Si-I, interstitial O adjacent to a substitutional In dopant, total magnetic moment 0 μB for q = +1 and 1 μB for q = 0
functional: HISS
remark: such values missed their lab check
vertical emission energy for radiative capture of an electron by the defect in charge state +1: 0.83 eV
E_opt (vertical), hole photoionization to the valence band from charge +1: 0.59 eV

bond scission in CH3CH2CH2CH2* yielding CH3CH2CH2CH* + H* on Si-terminated TiSi(210) (axes chosen so that b < c < a)
functional: r²SCAN+rVV10//rev-vdW-DF2
remark: not checked against measurements
reaction energy for separately adsorbed reactants and products: -0.24 eV

AlSb (F-43m), copper interstitial at the Al-core 30-degree Shockley partial, Burgers vector 1/6⟨112⟩, line along ⟨110⟩, glide plane (111), core structure: glide set, with its core atoms paired along the line, one defect per 17.5 Å of line
functional: HSE06 on r²SCAN geometries
remark: the same calculation in r2SCAN missed its lab check in Si; includes the potential of a charged line, which depends on the cell
defect–dislocation binding energy at EF = EV + 0.28 eV, positive for attraction: 0.48 eV
defect–dislocation binding energy at EF = EV + 1.35 eV, positive for attraction: 0.27 eV

atomic Cl adsorbed on Si-terminated PtSi(011) (axes b < a < c) precovered with 17.7 Pt per nm², 1.58 nm² cell
functional: rev-vdW-DF2
smallest bond length between Cl of the adsorbate and Pt of the surface: 2.35 angstrom

gas-phase dissociative ionization e⁻ + WO2(OtBu)2 → WO(OtBu)2 + O⁺ + 2 e⁻
functional: r²SCAN-D4//ωB97X-D3(BJ)
remark: not checked against measurements
thermodynamic threshold (T = 0 K): 21.01 eV

alpha-quartz SiO2 (P3221), Ga substituting for Si adjacent to Ga substituting for Si, charge -1, spin 1/2, about C1 symmetry, nucleus: Si with 4 O at 1.59 to 1.62 Å, 3.4 Å from the atom with the most spin
functional: DD-PBE0 on HSE06 geometries
remark: the isotropic part lacks core polarization
A_iso(²⁹Si): 0.39 MHz
²⁹Si anisotropic HFCC A_aniso (A∥ = A_iso + 2A_aniso): -0.37 MHz

dissociation of adsorbed (CH3)3CNH2 into CH3C(CH2)(CH3)NH2* and H* on Ru(0001) bearing 1.3 hexafluoroacetylacetonate per nm², 1.59 nm² cell, hfac: hexafluoroacetylacetonate
functional: rev-vdW-DF2
remark: this method missed its lab check on clean surfaces' barriers; any barrier to entering the layer is left out
energy of the activated complex relative to the reactant in the gas phase: -1.56 eV

monoclinic HfO2, Ta substituting for Hf adjacent to C substituting for O, charge 0, spin 1/2, on the O site with 4 Hf at a mean 2.20 Å, about C1 symmetry, nucleus: Hf with 6 O at 2.03 to 2.25 Å and 1 C at 2.34 Å, 2.34 Å from the atom with the most spin
functional: r²SCAN on HSE06 geometries
remark: hardly checked against measurements for such a metal; this charge is never the stable one; the isotropic part lacks core polarization
¹⁷⁷Hf isotropic hyperfine parameter a_iso: 82.4 MHz
dipolar ¹⁷⁷Hf hyperfine coupling constant T (A∥ = a_iso + 2T): 13.0 MHz

CH3NCH2 on Co/Si-terminated CoSi2(110)
functional: rev-vdW-DF2
remark: this method missed its lab check on binding energies
harmonic free energy of adsorption at 10 Pa and 200 °C: -0.55 eV
harmonic free energy of adsorption at 10 Pa and 300 °C: -0.28 eV
harmonic free energy of adsorption at 10 Pa and 400 °C: -0.02 eV

F interstitial near the amorphous Al2O3/amorphous InGaZn4O7 interface, interface 1, 7.0 Å inside the a-InGaZn4O7, the +1 charge state binding to 1 In and 1 Zn, the -1 state to 1 In and 1 Zn
functional: TASK
remark: one site in one model; the glass itself may hold the carrier; involves a charge at which the stack's own anions bond to each other; the same calculation in HSE06 missed its lab check
trap energy ET − EV for the +1/-1 transition, with respect to the a-InGaZn4O7 valence band: 0.11 eV

indium zinc oxide (amorphous, 1 In per 3 Zn), O atom (bonded to 4 Zn; 4.00 Å from the defect) at interstitial H (charge +1; as a hydroxyl; nearest metals Zn at 2.3 Å, Zn at 2.4 Å, In at 2.7 Å, Zn at 2.9 Å and Zn at 3.2 Å)
functional: r2SCAN
remark: not checked against measurements; a learned potential made the glass; includes a lasting rearrangement of the glass; without the cell's charged background, about 0.2 eV higher per unit of positive charge; with the core hole its sign may differ
initial-state O 1s core-level shift (CLS) from the mean O binding energy in the defect-free film: -0.09 eV
initial-state O 1s core-level shift (CLS) from the same atom's binding energy in the pristine structure: 0.06 eV

bare (010) face of beta-phase Ga2O3, reaction GaCl3(THF)* + 3 H* (on O) → Ga vacancy holding 3 H + GaCl3(THF)(g) at a top Ga atom (originally bonded to 3 O), 1.37 nm^2 surface supercell
functional: RPBE//r²SCAN+rVV10
remark: not checked against measurements; a state may be metastable; the surface is metastable, as it has a lower form
desorption energy (E_des) of the etch product: 0.76 eV